Simulation summary

tetragonal MgGa2SnN4 (No. 82), (100) surface plane by DFT-r2SCAN → surface energy σ 2.16 J m⁻²
UMg3Ni8 (R3m), (01-12) surface by DFT-r2SCAN → surface energy σ 1.83 J m⁻²